When a neutral Pd vacancy (site 2 of 5) in ZrTiPd14 in P4/mmm (32-atom cell) is calculated with r²SCAN, the density of states within about 0.4 eV of the Fermi energy is 0.910 states/eV per atom.